Simulation summary

crystal  space group  case  measured  functional  remark  E_vac − E_CBM [eV]
GaBiO4  Cmmm, No. 65  (010) slab, thickness t = 10.1 Å  -  SCAN  -  7.53
K2CuVS4  Fddd, No. 70  (100) slab, thickness t = 4.0 Å  -  hybrid DFT (HSE06)  -  3.48
Sr2Pb  Pnma, No. 62  (001) slab, thickness t = 10.1 Å  -  r2SCAN+SOC  -  2.55
corundum-type In2O3  -  (11-20) slab, thickness t = 11.0 Å  In2O3 (Ia-3): electron affinity = 4.5 eV  DFT (LDA)  -  6.28
BaGeP2  I-42d, No. 122  (110) slab, thickness t = 15.2 Å  -  DFT (r2SCAN)  -  2.86
Ag3Zn2F8  C2/m, No. 12  (110) slab, thickness t = 11.1 Å  -  hybrid DFT (HSE06)  -  7.96
Ga2SeS  -  sheet  -  DFT-PBEsol  -  3.73
YSiTe3  P-31m, No. 162  2D sheet, 2-layer slab  -  r2SCAN+D3(BJ)  -  4.70
SnZnSeTe  P63mc  sheet, 2 layers  -  r2SCAN+rVV10  doubtful  5.62
RbKCaH4  I4mm, No. 107  (100) slab, thickness t = 11.0 Å  -  DFT-PBEsol  -  0.97
Ba2Se3  I41md, No. 109  (110) slab, thickness t = 8.6 Å  -  DFT (r2SCAN)  -  2.89
perovskite NaCoF3  -  (001) slab, thickness t = 10.7 Å  -  DFT (r2SCAN)  not the ground state  3.40
ordered Mg0.5Cd0.5S  Pna21, No. 33  (010) slab, thickness t = 12.2 Å  -  DFT-PBEsol  -  3.93
CuC3NH4I  -  neutral N on the C site (NC) (next to 1 H) in a sheet, 40 atoms per supercell  -  DFT-PBEsol  doubtful  3.43
frankdicksonite (BaF2)  -  (110) slab, thickness t = 8.7 Å  -  DFT-PBEsol  -  0.74
NpO2F2  R-3m  sheet, 1 layer  -  HSE12s  -  5.86
CaAl2Si2-type BaMg2As2  -  (11-20) slab, thickness t = 11.2 Å  -  DFT-PBEsol  -  3.03
In4GaN5  Imm2  (100) surface, 3.4 Å film  -  DFT-PBEsol  -  4.19
BaCuBiSe3  P21/m, No. 11  (010) slab, thickness t = 4.2 Å  -  DFT (r2SCAN)  -  2.88
C2N2H5Cl  Cmc21  sheet, 2 layers  -  HSE06+D3  doubtful  2.63
HgZn4S4Se  Imm2, No. 44  (100) slab, thickness t = 7.8 Å  -  DFT (r2SCAN)  -  4.05
HfSeH2  R-3m  sheet, 3 layers  -  HSE06+D3  -  4.59
Li2TeI6  R-3, No. 148  2D sheet, 1-layer  -  HSE06+D3  -  4.03
HfZrTi2Se8  C2/m, No. 12  2D sheet, 2-layer slab  -  MS-PBEl  -  5.25